aqueous [Co(H3SiO4)(OH)(H2O)4]⁺ ion, octahedral, singlet, ligand bound by 1 O, protonated at O ×3; ligand, in any protonation state: silicate / ωB97M-V/SMD//B3LYP-D4 with no outer waters / Co-O(ligand) bond order (Wiberg) 0.48 / Co–hydroxido Wiberg BO 0.55 / lowest Co–OH2 Wiberg bond index 0.25 / highest WBI among the Co–H2O bonds 0.34